[ωB97X-D3(BJ)] gaseous C6H5F⁺, doublet, cation of: fluorobenzene: lowest CH group spin population (Hirshfeld) = 0.03, maximum Hirshfeld spin on an individual CH fragment = 0.37